* WSiP$_3$ in R3m, no. 160: the study of doping limits (r2SCAN+rVV10, against HSE06's band edges) Fermi-level limit for hole doping, measured upward from the top of the valence band -0.70 eV, n-type doping limit below the conduction band minimum -0.77 eV
* CuAuGa$_2$O$_4$ in P$\bar{6}$m2, no. 187: the study of doping limits (r2SCAN, against HSE06's band edges) Fermi-level limit for hole doping, measured upward from the top of the valence band -0.73 eV, n-type doping limit below the conduction band minimum 0.70 eV
* Cs$_2$MgSe$_2$ in Ibam, no. 72: the study of doping limits (r2SCAN+rVV10, against HSE06's band edges) Fermi-level limit for hole doping, measured upward from the top of the valence band -0.09 eV, n-type doping limit below the conduction band minimum -0.06 eV
* Na$_2$MgHfTe$_4$ in P2/m, no. 10: the study of doping limits (r2SCAN+rVV10, against HSE06's band edges) Fermi-level limit for hole doping, measured upward from the top of the valence band 0.17 eV, n-type doping limit below the conduction band minimum -0.36 eV